DFT results

r²SCAN+rVV10 gives Li (single atom) / free-standing pristine 1L 1T-ZrS2 (at the site where it adsorbs) (remark: this method missed its lab check) a normal distance to the central plane of the 2D layer of 2.67 Å. r²SCAN+rVV10 gives Cs adatom on free-standing 1L 1H-MoS2 with one V_Mo point defect (at the site where it adsorbs) (remark: this method missed its lab check) a normal distance to the central plane of the 2D layer of 4.30 Å. r²SCAN+rVV10 predicts that one Ta atom on free-standing monolayer 1H-MoS2 with three empty S columns about one ring (where it lands) (remark: this method missed its lab check) has a normal distance to the central plane of the 2D layer of 1.53 Å. r²SCAN+rVV10 gives single Mg atom on freestanding pristine monolayer InSe (at the transition state for crossing the sheet) a normal distance to the central plane of the 2D layer of 0.08 Å, a q_Bader(Mg) of 1.46 e, a Mg magnetic moment (Hirshfeld) of 0.00 μB, a total magnetization of 0 μB, a nearest-neighbour Mg–Se distance of 2.53 Å and a nearest-neighbour Mg–In distance of 2.69 Å. r²SCAN+rVV10 gives one K atom on a free-standing pristine MoSe2 monolayer with the trigonal prismatic 1H structure (at the site where it adsorbs) (remark: this method missed its lab check) a normal distance to the central plane of the 2D layer of 4.20 Å. r²SCAN+rVV10 gives one Pd adatom on free-standing monolayer 1H-MoS2 with two S vacancies, one per face at the closest possible separation, under 2% biaxial tensile strain (at the transition state for crossing the sheet) a normal distance to the central plane of the 2D layer of 0.40 Å, a q_Bader(Pd) of -0.63 e, a Pd magnetic moment (Hirshfeld) of 0.00 μB, a total magnetization of 0 μB, a nearest-neighbour Pd–Mo distance of 2.33 Å and a sheet distortion energy (E_dist) of 2.85 eV. r²SCAN+rVV10 predicts that one In atom on free-standing monolayer h-BN with a six-atom hole (one ring) whose 6 rim atoms each carry one H (at the transition state for crossing the sheet) has a normal distance to the central plane of the 2D layer of 0.10 Å, a q_Bader(In) of 0.30 e, an In magnetic moment (Hirshfeld) of 0.51 μB, a total magnetization of 1 μB, a nearest-neighbour In–H distance of 2.13 Å and a nearest-neighbour In–B distance of 2.62 Å. r²SCAN+rVV10 gives lone chromium atom on a free-standing one-layer 1H-WSe2 membrane with a small pore of two neighbouring missing Se columns (at the transition state for crossing the sheet) a normal distance to the central plane of the 2D layer of 0.61 Å, a q_Bader(Cr) of 0.38 e, a Cr magnetic moment (Hirshfeld) of 1.98 μB, a total magnetization of 2 μB, a nearest-neighbour Cr–W distance of 2.27 Å and a nearest-neighbour Cr–Se distance of 2.59 Å. r²SCAN+rVV10 gives single Li atom on a pristine graphene monolayer without a substrate (at the transition state for crossing the sheet) a normal distance to the central plane of the 2D layer of 0.00 Å, a q_Bader(Li) of 0.78 e, a nearest-neighbour Li–C distance of 1.53 Å and a sheet distortion energy (E_dist) of 1.84 eV. r²SCAN+rVV10 gives an isolated S atom on a freestanding graphene monolayer with a single C vacancy defect (at the point of landing) a d_⊥ from the sheet midplane of 0.94 Å, a q_Bader(S) of 0.54 e, a magnetic moment in the PAW sphere of S of 0.00 μB, a closest S···C contact distance between guest and sheet of 1.74 Å, a largest shift in position of a sheet atom of 0.53 Å and a total spin moment M_s of 0.00 μB. r²SCAN+rVV10 predicts that one Cs atom on free-standing monolayer h-BN with a four-atom hole (one B and its three neighbours) (at the transition state for passing through) has a normal distance to the central plane of the 2D layer of 0.00 Å, a q_Bader(Cs) of 0.60 e, a Cs magnetic moment (Hirshfeld) of 0.13 μB, a total magnetization of 1 μB, a nearest-neighbour Cs–B distance of 2.49 Å and a nearest-neighbour Cs–N distance of 2.74 Å. r²SCAN+rVV10 gives Ti on free-standing pristine 1L h-BN under +2% biaxial strain (tensile) (at the transition state for crossing the sheet) a normal distance to the central plane of the 2D layer of 0.14 Å, a q_Bader(Ti) of 1.56 e, a Ti magnetic moment (Hirshfeld) of 0.74 μB, a total magnetization of 0 μB, a nearest-neighbour Ti–N distance of 1.91 Å and a nearest-neighbour Ti–B distance of 2.06 Å.